DFT results

AlBN₂ (P-4m2, no. 115) by GGA-PBEsol → average volume per atom 8.1 A^3/atom
RuNi (Pmm2, no. 25) by PET-OMat-S (machine-learned potential) → average volume per atom 12.4 A^3/atom